rev-vdW-DF2 run on CH3CH(CH3)N adspecies on the Al termination of NiAl(100) finished: nearest-neighbour N_ads–Al_surf distance = 1.86 angstrom, d(C–C) in the adsorbate = 1.53 angstrom, d_C–N of the adsorbed species = 1.45 angstrom